At the PET-MAD corrected by r2SCAN, by heating in classical dynamics level, Cs₁₁Sb₃O₁₃ in P1, no. 1 (temperature: 1200) shows a temperature of the first symmetry change of the time-averaged structure in molecular dynamics with a DFT-corrected potential of 150 K.